{"compound": "Pb3Sb2O8", "space_group": "C2/m", "system": "+3% biaxial strain in (001), no Poisson relaxation", "method": "DFT (LDA)", "remark": "doubtful", "hole eff. mass (directional harmonic avg.) [mₑ]": 1.459}
{"compound": "C4H8N10O8", "space_group": "P-1", "system": "(010) biaxial strain, ε = -1.6%", "method": "DFT (LDA)", "remark": "doubtful", "hole eff. mass (directional harmonic avg.) [mₑ]": 5.664}
{"compound": "InGaZnO4", "space_group": "R3m", "system": "+1.5% biaxial strain in the (11-20) plane", "method": "DFT-r2SCAN", "remark": "doubtful", "hole eff. mass (directional harmonic avg.) [mₑ]": 1.207}
{"compound": "HfSnS2Se2", "space_group": "P-3m1", "method": "r²SCAN+rVV10", "hole eff. mass (directional harmonic avg.) [mₑ]": 0.286}
{"compound": "YGaN2", "space_group": "C2/m", "system": "with the lattice vectors of YInN2", "method": "DFT-r2SCAN", "remark": "doubtful", "hole eff. mass (directional harmonic avg.) [mₑ]": 0.388}
{"compound": "hafnium titanate", "space_group": "Pmmn", "method": "DFT-PBEsol", "remark": "doubtful", "hole eff. mass (directional harmonic avg.) [mₑ]": 1.103}
{"compound": "Al2IBr", "space_group": "C2/m", "method": "r²SCAN-L", "hole eff. mass (directional harmonic avg.) [mₑ]": 0.304}
{"compound": "HgCd3S4", "space_group": "R3m", "system": "with the lattice vectors of HgZn3S4", "method": "AM05", "hole eff. mass (directional harmonic avg.) [mₑ]": 0.286}
{"compound": "BeMg2Te2Se", "space_group": "Cm", "method": "mBEEF", "hole eff. mass (directional harmonic avg.) [mₑ]": 0.540}
{"compound": "MgPb2ZnS4", "space_group": "I-4", "system": "under 4 GPa", "method": "DFT-r2SCAN", "hole eff. mass (directional harmonic avg.) [mₑ]": 1.268}
{"compound": "mercury(I) sulfate", "space_group": "P2/c", "method": "r²SCAN+D3(BJ)", "hole eff. mass (directional harmonic avg.) [mₑ]": 0.512}
{"compound": "C2Sb2O6S2", "space_group": "C2/c", "system": "under 6 GPa", "method": "rVV10", "hole eff. mass (directional harmonic avg.) [mₑ]": 0.760}
{"compound": "Ba2AlO3Br", "space_group": "P4/nmm", "method": "MS1", "hole eff. mass (directional harmonic avg.) [mₑ]": 1.545}
{"compound": "C3H6N8", "space_group": "P-1", "system": "under 0.5 GPa", "method": "DFT (LDA)", "hole eff. mass (directional harmonic avg.) [mₑ]": 2.671}
{"compound": "KSnAs", "space_group": "P6_3mc", "system": "with the lattice vectors of KSnSb", "method": "DFT (LDA)", "remark": "doubtful: the gap is so narrow that the bands may be inverted", "hole eff. mass (directional harmonic avg.) [mₑ]": 0.315}
{"compound": "CsPo", "space_group": "Pbam", "system": "(001) biaxial strain, ε = +2%", "method": "DFT-r2SCAN", "hole eff. mass (directional harmonic avg.) [mₑ]": 0.591}
{"compound": "SrPb5Te6", "space_group": "C2/m", "method": "DFT-r2SCAN", "remark": "doubtful", "hole eff. mass (directional harmonic avg.) [mₑ]": 0.224}
{"compound": "C22H18N4O6S2", "space_group": "P2_1/c", "system": "uniaxial [100] strain of +1.5%, laterally clamped", "method": "rVV10", "hole eff. mass (directional harmonic avg.) [mₑ]": 3.576, "E_strain [meV per atom]": 0.291, "axial stress under uniaxial loading (tensile positive) [GPa]": 0.594}
{"compound": "LaLuAl2O6", "space_group": "P4/mmm", "system": "under 3 GPa", "method": "TPSS", "hole eff. mass (directional harmonic avg.) [mₑ]": 0.857}
{"compound": "strontium aluminum niobate", "space_group": "Fm-3m", "system": "(111) biaxial strain, ε = +2.25%", "method": "DFT-PBEsol", "remark": "doubtful: the result may have an error that comes from the set-up or the analysis", "hole eff. mass (directional harmonic avg.) [mₑ]": 1.216}
{"compound": "BaSeCl", "space_group": "Immm", "method": "DFT-PBEsol", "remark": "doubtful", "hole eff. mass (directional harmonic avg.) [mₑ]": 1.522}
{"compound": "Ge2SeTe", "space_group": "Pmn2_1", "system": "(010) biaxial strain, ε = -1.2%", "method": "r²SCAN+rVV10", "remark": "doubtful: the gap is so narrow that the bands may be inverted", "hole eff. mass (directional harmonic avg.) [mₑ]": 0.160}
{"compound": "carbon disulphide", "space_group": "Cmce", "system": "under 1 GPa", "method": "MS1", "hole eff. mass (directional harmonic avg.) [mₑ]": 1.232}
{"compound": "indium vanadate", "space_group": "I4_1/a", "system": "+3% shear deformation between [100] and [001]", "method": "rMS-RPBEl", "remark": "doubtful", "hole eff. mass (directional harmonic avg.) [mₑ]": 1.850}